First-principles data

rev-vdW-DF2 predicts that MoOCl$_4$* on CO-precovered Mo(110), 10.7 CO nm⁻² (1.12 nm² cell) (remark: this method missed its lab check on clean surfaces; a pose with a barely broken bond is lower; an adsorbed state may be short-lived; it may split as it lands; it binds differently on the clean surface) has an adsorption energy penalty vs. the clean surface (positive = weaker binding) of 5.73 eV.